Calculated properties

SnCdO2 (P4/nmm) by rev-vdW-DF2 -> density 6.117 g/cm³, average nearest-neighbor distance ⟨d_NN⟩ 2.267 Å, lattice parameter along the a axis 4.173 Å, c 8.203 Å, mean bond length between the Cd site and its 4 nearest neighbours 2.196 Å
orthorhombic NbSi6TaW (#42) by PBEsol -> density 8.214 g/cm³, average nearest-neighbor distance ⟨d_NN⟩ 2.640 Å, lattice parameter along the a axis 4.586 Å, b 8.038 Å, c 13.74 Å, mean bond length between the Ta site and its 10 nearest neighbours 2.663 Å